| Formula | Symmetry | Case | Theory | Remark | Result |
|---|---|---|---|---|---|
| N_O defect in a-In-Ga-Zn-O with a cation ratio of In:Ga:Zn = 1:4:1 | - | oxygen position formerly bound to two zinc atoms at 1.96 and 1.98 Å, gallium at 2.02 Å and indium at 2.17 Å | HSE06 (relaxed in HSE06) | a learned potential made the glass; not checked against measurements, and a related check on crystals missed; one site in one model; includes a lasting rearrangement of the glass | effective correlation energy U -0.76 eV |
| isolated Zn⁰–Nb⁰ atom pair | - | lowest state identified, atoms colliding head-on, vs. initial relative kinetic energy | scalar-relativistic MP2 | not checked against measurements | distance of closest approach (at 1 eV) 2.098 Å; distance of closest approach (at 3 eV) 1.896 Å; distance of closest approach (at 30 eV) 1.343 Å; distance of closest approach (at 100 eV) 1.059 Å |
| diamond cubic Si | Fd-3m | interstitial Hf, charge 0, spin 1, about C3v symmetry, nucleus: Si with 4 Si at 2.35 to 2.36 Å, 5.95 Å from the atom with the most spin, mean of 6 alike | PBEsol on HSE06 geometries | the ground state is unsure; sensitive to the k-mesh; the isotropic part lacks core polarization | isotropic ²⁹Si hyperfine coupling a -7.81 MHz; axial ²⁹Si hyperfine coupling b (A∥ = a + 2b) -0.48 MHz |
| SiH* ⟶ H* + Si* dissociation on the Si-terminated (110) facet of Mo$_{5}$Si$_{3}$ | - | - | harmonic transition-state theory on rev-vdW-DF2 | this method missed its lab check on barriers | log10 of the forward rate constant in s⁻¹ (200 °C) 9.8; log10 of the forward rate constant in s⁻¹ (300 °C) 10.4; log10 of the forward rate constant in s⁻¹ (400 °C) 10.8; log10 of the backward rate constant in s⁻¹ (300 °C, per site at unit coverages) 10.3 |
| pristine Mo(110) | - | reaction Hacac → C5H7O2* + H* (by C-H scission; Hacac = acetylacetone (enol)), 10 Pa gas pressure, 1.12 nm² cell | transition-state theory on rev-vdW-DF2//r2SCAN+rVV10 | this method missed its lab check on sticking probabilities | Arrhenius activation energy of the reaction from the adsorbed state (250 °C) 0.10 eV; log10 of the rate constant of the reaction from the adsorbed state in s⁻¹ (250 °C) 12.2; log10 of the reverse rate constant in s⁻¹ (250 °C) 5.8; log10 of the reaction probability per collision (250 °C) 0.0 |
| amorphous In-Zn mixed oxide with a molar In-to-Zn ratio of 1:1 | - | O atom (bonded to 3 In and 1 Zn; 3.96 Å from the defect) at an O vacancy (charge +2; the missing O was bonded to 3 In and 2 Zn; nearest metals In at 2.0 Å, In at 2.4 Å, Zn at 2.5 Å, Zn at 2.7 Å and In at 2.7 Å) | HSE06 on r2SCAN geometries | such values missed their lab check; a learned potential made the glass | quadrupole coupling C_Q of ¹⁷O 3.77 MHz |
| PdBaAs | P$\bar{6}$m2 | r2SCAN-relaxed structure | r2SCAN with spin–orbit coupling + Boltzmann transport with a constant mean free path | the same calculation in r2SCAN missed its lab check; without dispersion, so weakly bound layers or chains may lie too far apart; so anisotropic that a polycrystal's value can lie far from the mean | apparent carrier density from the size of the mean Hall coefficient at 295 K 0.860 ×10²² cm⁻³; Hall mobility at 295 K per nm of mean free path 3.98 cm²/(V s) |
| vacancy-compensated antipolar Pbca-ZrO$_{2}$ (12.5 cation% Gd, 6.25 cation% Ge, 3.12% of O sites vacant) | - | fully relaxed, single Zr$_{26}$Gd$_{4}$Ge$_{2}$O$_{62}$ SQS | r2SCAN+rVV10 | not checked against measurements; 4f levels left out | computed band gap (counting any defect levels) 4.04 eV |